First-principles data

1. Mn3Ni in #194: HSE06 theoretical band gap 0.0 eV
2. Rb2Na2Pb4Sb3As in Cm: HSE06 theoretical band gap 0.6 eV
3. Zn4In2AsPN8 in #6: HSE06 theoretical band gap 2.6 eV
4. Zr2Ge in #189, (10-10)-oriented surface, film 19.2 angstroms in thickness: HSE06 theoretical band gap 0.0 eV
5. La3Co2Ge4 in #12, (010)-oriented surface, film 4.2 angstroms in thickness: HISS theoretical band gap 0.0 eV
6. Sc2HfZn6 in #191, (10-10)-oriented surface, film 6.4 angstroms in thickness: HSE06 theoretical band gap 0.0 eV
7. Ni2CuSn4 in R-3m: HISS theoretical band gap 0.0 eV
8. Hf2CN4 in #164: HISS+SOC theoretical band gap 4.1 eV
9. MoSi2-type Au2Al in #139, (100)-oriented surface, film 11.7 angstroms in thickness: HISS theoretical band gap 0.0 eV [experimental value: bulk Au2Al (phase not stated): band gap 0 eV (metallic, no gap)]
10. BaAu2VSe4 in #23, (001)-oriented surface, film 8.3 angstroms in thickness: HSE06 (remark: doubtful: the run may have ended in a false, metastable or unconverged electronic or spin state) theoretical band gap 1.2 eV
11. FeAsSb in #10: r2SCAN theoretical band gap 0.0 eV
12. V2MoAu in #123, (110)-oriented surface, film 6.6 angstroms in thickness: HISS theoretical band gap 0.0 eV
13. Sc2S3 (scandium(III) sulfide) in #70, (010)-oriented surface, film 7.7 angstroms in thickness: r2SCAN+rVV10 theoretical band gap 1.4 eV [experimental value: bulk Sc2S3 (Fddd): band gap 2.8 eV]
14. Fe2Al in P-3m1, (0001) surface, 7.6 Å film: HSE06 theoretical band gap 0.0 eV
15. Pd2Al in #62: HSE03 theoretical band gap 0.0 eV
16. BaIrGa2 in P63/mmc, (10-10) surface, 11.1 Å film: HSE06 theoretical band gap 0.0 eV